First-principles data

Q: What does r²SCAN give for RaCd$_{2}$P$_{2}$ in P$\bar{3}$m1?
A: The hole conductivity effective mass (directional harmonic mean) is 0.191 m_e.

Task: estimate the HLE17 result for SrCaAg2O4 in P-1 (remark: doubtful).
Answer: hole conductivity effective mass (directional harmonic mean) 0.796 m_e